KPtGe in Pnma, no. 62 by r2SCAN, for the best-conducting or the mean polarisation → energy of the lowest plasmon for the best-conducting or the mean polarisation 12.12 eV